Calculations on the point defect Ta_Al in monoclinic aluminum orthoniobate (1 out of 6) with PBEsol+DMFT yield a largest lasting moment of a d shell in the paramagnet of 0.777 μB and a largest instantaneous moment of a d shell of 1.508 μB.
With r²SCAN, we obtain for BaYIn2 [P4/mmm] a density of states within about 0.2 eV of the Fermi level of 0.630 states/eV per atom and a mean Fermi velocity of 4.944 10⁵ m/s.
With r²SCAN, we obtain for the point defect Zr_Hf in Hf6NO [No. 163] (8.33% Zr doping) a density of states within about 0.4 eV of the Fermi level of 0.490 states/eV per atom.
Calculations on the (101) surface of Ta3Mo2Fe [No. 123] (d_slab = 9.0 Å) with PBEsol+DMFT yield a largest lasting moment of a d shell in the paramagnet of 0.582 μB, a largest instantaneous moment of a d shell of 1.888 μB and a mass enhancement of the quasiparticles of 1.301.
Calculations on Cu2HfS2Se [C2/m] with r²SCAN yield a volume of 19.8 Å³/atom.
Calculations on Mn substituting for Te in hexagonal GaTe [P63/mmc] (1 in 16) with LDA (remark: doubtful: it includes the strain energy of another functional's geometry) yield a substitution energy of 3.78 eV.
With vdW-DF-C09, we obtain for the (100) surface of IrNi [I41/amd] (7.3 Å film) a work function of 5.02 eV.
With r²SCAN, we obtain for the point defect Sn_Ge in Sr2Cu3Ga4Ge [No. 115] (1 out of 4) a density of states within about 0.4 eV of the Fermi level of 0.370 states/eV per atom.